First-principles data

A surface Ga atom (bonded to 5 O; 4.4 Å below the adsorbate-free surface's top heavy atom) beside reacted SiMe3Cl (split into C3H9Si (on O) and Cl (on In)) on amorphous InGaZnO4 with 6.9 OH groups/nm² (adsorbed at an areal density of 0.86/nm²) was studied in r²SCAN+rVV10 (remark: one small patch, and a learned potential made the glass; the surface is metastable, as it has a lower form; other products may be lower), where its smallest bond length d(Ga–O) equals 1.85 Å and its longest Ga–O bond length equals 2.07 Å.